First-principles data

Os1 P4 in C222_1, no. 20, lattice parameters set to FeP4 values
functional: DD-RSH-CAM
calculated band gap: 1.02 eV
experiment: unstrained Os1 P4 (r, CdP4 type, P21/c): band gap = 0.4 eV (powder, 300 to 500 K, thermal gap, twice the resistivity activation energy, resistivity vs temperature)

SrAuPtSi2 in I-4m2, on the lattice of SrAuCuSi2
functional: r2SCAN
calculated band gap: 0.00 eV

HgWO4 in I41/a
functional: LDA
calculated band gap: 1.88 eV

Al2 Sr1 in P4/nmm, no. 129
functional: HSE06
calculated band gap: 0.00 eV

C1 Ti1 in P-6m2, no. 187, lattice parameters set to TiN values
functional: PBEsol
calculated band gap: 0.00 eV

gahnite (ZnAl2O4)
functional: DD-PBE0
calculated band gap: 7.36 eV

A15 V3Sn, (001) plane strained biaxially by -0.5%
functional: HSE06
calculated band gap: 0.00 eV
experiment: unstrained V3Sn (A15, Pm-3n): band gap = 0 eV (a metal, no gap)

Pt2 S3 Se3 Ti1 in Cm, no. 8, lattice parameters set to HfPt2S3Se3 values
functional: rVV10
calculated band gap: 0.39 eV

Al1 Cu1 Te2 in I-42d, no. 122, at a pressure of 1.5 GPa
functional: rVV10
calculated band gap: 0.95 eV
experiment: Al1 Cu1 Te2 (chalcopyrite, I-42d) at ambient pressure: band gap = 2.06 eV (300 K)

Ca1 Ge1 O6 Se1 in P312, no. 149
functional: HISS+SOC
calculated band gap: 6.44 eV

Br1 Ge1 I2 In1 in Cm, no. 8
functional: HISS
calculated band gap: 2.28 eV

α-HfNCl
functional: r²SCAN50
calculated band gap: 6.07 eV
experiment: HfNCl (β, R-3m): band gap = 3.5 eV (indirect, approximate)

NiZn2Si in I4/mmm
functional: HSE06
calculated band gap: 0.00 eV

HfAg2In in P2/m
functional: HSE06
calculated band gap: 0.00 eV

zinc-blende Si0.5Ge0.5, (111) plane strained biaxially by +2.4%
functional: HLE17
calculated band gap: 0.69 eV
experiment: Si0.5Ge0.5 (alloy, amorphous): optical gap = 1.45 eV (film, hydrogenated a-Si,Ge:H, about 50 at.% Ge, glow discharge, Tauc plot)

Co1 Ni1 Si2 in Pmc2_1, no. 26
functional: HSE06
calculated band gap: 0.00 eV

Na1 S1 Sc1 Se1 in R3m, no. 160, lattice parameters set to ScAgSSe values
functional: DD-r²SCANH
calculated band gap: 3.11 eV

O2 Sn1 in Fddd, no. 70
functional: evGW0@PBEsol
calculated band gap: 3.38 eV
experiment: O2 Sn1 (rutile, P42/mnm): band gap = 3.7 eV (0 K)

Hf2 N4 Ta1 Zr1 in P2/m, no. 10
functional: HSE06
calculated band gap: 0.00 eV

Mo4Ru3Al in P4/mmm, on the lattice of Ta4Ru3Al
functional: HISS
calculated band gap: 0.00 eV

H4SnP2F2 in C2/m
functional: DD-PBE0
calculated band gap: 2.81 eV

Lu2 Mg1 O6 Si1 in R-3, no. 148
functional: RS-DDH
calculated band gap: 7.78 eV

C2 La1 in Fmmm, no. 69
functional: TPSS
calculated band gap: 0.00 eV
experiment: C2 La1 (phase not stated): band gap = 0 eV (a metal, no gap)

Ag1 Cd1 Pt1 Zn1 in P4mm, no. 99
functional: HSE03+SOC
remark: doubtful: it relaxed to a cell whose proportions differ from the given one's by over 8%
calculated band gap: 0.00 eV